1. bilayer of PtSSe (S-Pt-Se from the bottom) on GaS midway between AbbA BaC and AbbA CbA stacking, bottom-up stacking notation, uppercase anions, strained into a commensurate 1×1 cell: optB86b-vdW (remark: not checked against measurements; sensitive to the choice of valence shells) energy relative to AbbA BaC stacking 11.99 meV per unit cell, interlayer spacing between the facing atomic planes 3.096 Å